Ge-H cleavage by H2O(l) in GeH3-H, 3 further explicit waters, in pure water, direct path with no adduct
functional: LC-ωPBE-D3(BJ)/SMD//B3LYP-D4
remark: this method missed its lab check
G(reactant complex) − G(separated reactants) at 25 °C: 18.0 kJ mol⁻¹
Gibbs free energy of activation for Ge–O bond formation, Ge–H bond cleavage and 4 H transfers at 25 °C relative to the separated reactants: 188.2 kJ mol⁻¹
free energy of the product complex with respect to the isolated reactants at 25 °C: 19.4 kJ mol⁻¹

amorphous-phase Ga2O3, O atom (neighbours Ga at 1.85 Å (which has 4 O), Ga at 1.89 Å (4 O), Ga at 2.05 Å (5 O); 3.57 Å from the defect) at an O vacancy (charge 0; the missing O was bonded to 2 Ga; nearest metals Ga at 1.3 Å, Ga at 1.6 Å, Ga at 3.0 Å, Ga at 3.5 Å and Ga at 3.7 Å)
functional: LAK ΔSCF on r2SCAN geometries
remark: not checked against measurements; a learned potential made the glass; includes a lasting rearrangement of the glass
O 1s XPS binding energy shift vs. the mean over O atoms in the defect-free film: -0.23 eV

formation of Al(N(CH3)2)F* and F* from Al(N(CH3)2)F2* on the RuAl(100) surface terminated by aluminum
functional: rev-vdW-DF2
transition-state Al–F bond length for the bond being broken: 3.32 Å
absolute value of the transition-state imaginary frequency, frozen slab: 105 cm⁻¹
net Bader charge of the adsorbate at the transition state: -1.66 e
zero-point energy correction to the forward activation energy: -0.04 eV

gaseous B(CO)⁺, singlet, cation of: carbonylboron
functional: ωB97X-D3(BJ)
Hirshfeld atomic charge of B: 0.65 e
Hirshfeld charge on the CO ligand: 0.35 e

acetic acid adsorbed on amorphous HfO2 with 6.7 F per nm², coverage 0.84 per nm², intact
functional: r2SCAN+rVV10
remark: one small patch, and a learned potential made the glass; the surface is metastable, as it has a lower form; at best metastable, as a reacted form is lower in r2SCAN+rVV10; a bond of the surface opens
total Bader charge summed over the adsorbate atoms, net of nuclear charge: 0.08 e
vacuum level shift upon adsorption: -0.74 eV

elementary step CH3C(C)O* + * → CH2C(C)O* + H* on Ru(10-15)
functional: harmonic transition-state theory on RPBE//rev-vdW-DF2
200 °C forward rate constant, log10(k/s⁻¹): 9.8
300 °C forward rate constant, log10(k/s⁻¹): 10.3
400 °C forward rate constant, log10(k/s⁻¹): 10.6
base-10 logarithm of the per-site reverse rate constant in s⁻¹ at 300 °C and unit coverages: 7.0

wurtzite GaN in P63mc, interstitial Ag, in the lowest form on its migration path
functional: DFT (PBEsol)
remark: a rival form or path lies close; not checked against measurements
algebraically smallest eigenvalue of Pij, the elastic dipole tensor, in the +1 charge state with EF at the valence-band edge (positive if the crystal expands): 21.5 eV
middle eigenvalue of the elastic dipole tensor, charge state +1, EF at the valence band maximum (positive for lattice expansion): 23.0 eV
largest principal value of the elastic dipole tensor in charge state +1 with the Fermi level at the VBM (positive for lattice expansion): 25.6 eV

Nb-substituted R3m InGaZnO4 (Ga-site fraction 6.25%, dopant density 7.7×10²⁰ cm⁻³), crystal with Ga and Zn in separate layers, periodic array of neutral dopants, at the undoped r2SCAN lattice, site symmetry m, no spin-orbit coupling
functional: LAK on r2SCAN geometries
remark: the same calculation in HSE06 missed its lab check; another form is close in energy, and other methods may prefer it
Fermi energy referenced to the VBM: 2.987 eV
increase in the optical gap ΔEg,opt: 1.015 eV
electron optical effective mass: 0.404 m_0
unscreened plasma frequency: 1.62 eV

bare non-crystalline InGaZnO4, F atom (bonded to Mo; one of 4 alike) of intact adsorbed MoF6, coverage 0.86 per nm²
functional: r2SCAN on r2SCAN+rVV10 geometries
remark: one small patch, and a learned potential made the glass; partly dissociated, with a bond stretched by over 18%; a bond of the surface opens; less sure, as electrons probably drifted into a level that the hole pulls down
Bader charge on F in the core-hole state, including the charge of the hole: 0.06 e
extra electrons in the adsorbate's Bader volumes with the core hole relative to the ground state (overestimate of charge transfer): 0.40

single palladium atom on the (110) face of tantalum
functional: transition-state theory on RPBE with r2SCAN+rVV10's prefactor
remark: the same calculation in r2SCAN+rVV10 missed its lab check on barriers
per-path rate constant for hopping in the lowest-barrier direction at 25 °C: 12000 s⁻¹
per-path rate constant for hopping in the lowest-barrier direction at 100 °C: 490000 s⁻¹
per-path rate constant for hopping in the lowest-barrier direction at 250 °C: 3.5e+07 s⁻¹
per-path rate constant for hopping in the lowest-barrier direction at 400 °C: 3.8e+08 s⁻¹

Cu in Fm-3m, solute W on the (100) surface, unreconstructed, with the step along [011], on the vicinal (9 -1 1) surface with terraces 11.4 Å wide, one W per 7.6 Å of step, with W in place of a top-layer Cu atom at the step's foot
functional: DFT (PBEsol)
remark: converged only to about 0.04 eV
WF shift vs. the pristine surface: 0.11 eV

amorphous SiO2 with 4.1 OH per nm², band of the Si-O stretch of OH bonded to Si (mixed with the bend of OH bonded to Si; motion of the slab's own bonds; one mode per cell) at the reacting site after the step O-H* + SiH2I2 → O-SiH2I* + HI, 1.5 nm² cell
functional: r2SCAN+rVV10
remark: not checked against measurements; one small patch, and a learned potential made the glass; the product may have lower forms
IR intensity per cell from the dynamic dipole normal to the surface: 58 km/mol